r²SCAN+rVV10 predicts that BaLa5Ni4B4ON5 [P4/mmm] has a density of 7.00 g/cm³, an energy above competing phases of 31 meV/atom, a cohesive energy of 6.02 eV/atom and a states at Fermi level of 0.34 per eV per atom.
DD-r²SCANH with spin-orbit coupling gives the cesium copper tungsten telluride CsCuWTe4 [I-4, tetragonal] a calculated band gap of 1.31 eV.
r²SCAN predicts that a (10-10)-oriented surface of Ga3 Ge2 O14 Sr3 Ta1 [P321, trigonal] has an ionization energy of 6.27 eV.
r²SCAN+rVV10 predicts that a (001)-oriented surface of As3 In3 Mg1 Te1 [C2/m, monoclinic] has a surface energy of 0.34 J/m2.
r²SCAN predicts that the tantalum telluride Ta2Te [P4/nmm, tetragonal] has a shear modulus of 21.5 GPa and a Young's modulus of 56.9 GPa.
r²SCAN gives the barium magnesium aluminum silicide Ba2MgAl5Si2 [P-4m2, tetragonal] a bulk modulus of 56 GPa.
r²SCAN+rVV10 predicts that the calcium beryllium phosphide CaBe2P2 [P-3m1, trigonal] has a bulk modulus of 87 GPa.
r²SCAN predicts that B4 Ba1 C4 Gd1 [P4/mbm, tetragonal] has a mean surface energy of the equilibrium shape of 1.23 J/m², a flatness of the equilibrium shape of 1.8, an elongation of the equilibrium shape of 1, a sphericity of the equilibrium shape of 0.86 and a formation energy of a 5 nm particle of -0.321 eV per atom.